Computed values

| compound | case | theory | remark | result |
|---|---|---|---|---|
| amorphous HfO₂ with 6.7 OH/nm² | (dimethylamino)dimethyl(3,3,3-trifluoropropyl)silane adsorbed, at a gas pressure of 10 Pa, in a 1.19 nm² simulation cell | transition-state theory on optB88-vdW//r2SCAN+rVV10 | not checked against measurements; one patch of a glass that a learned potential made | log10 of the equilibrium fractional coverage of the molecular (non-dissociated) precursor state at 250 °C, ignoring its reactions -3.4 |
| clean TiN(100) | RuO4 adsorbed on a full inhibitor layer of methanesulfonic acid (bound by MeSO3H → CH3SO3* + ½ H2; 5.6 per nm²), less one molecule per cell,, at a gas pressure of 10 Pa, in a 1.78 nm² simulation cell | transition-state theory on rev-vdW-DF2//r2SCAN+rVV10 | not checked against measurements; with estimated vibrations | log10 of the equilibrium fractional coverage of the molecular (non-dissociated) precursor state at 250 °C, ignoring its reactions 0.0 |
| (101)-oriented α-cristobalite SiO₂ capped with 4.9 Cl atoms per nm² of surface | bis(ethylbenzene)molybdenum adsorbed, at a gas pressure of 10 Pa, in a 1.63 nm² simulation cell | transition-state theory on optB88-vdW//r2SCAN+rVV10 | not checked against measurements | log10 of the equilibrium fractional coverage of the molecular (non-dissociated) precursor state at 250 °C, ignoring its reactions -6.5 |
| bare W(110) | MoCl5 adsorbed on a full inhibitor layer of phenylphosphonic acid (bound by PhPO3H2 → PC6H6O3* + ½ H2; 2.0 per nm²), less one molecule per cell,, 1.48 nm² cell, gas at 10 Pa | transition-state theory on rev-vdW-DF2//r2SCAN+rVV10 | not checked against measurements; with estimated vibrations | log10 of the equilibrium fractional coverage of the molecular (non-dissociated) precursor state at 400 °C, ignoring its reactions 0.0 |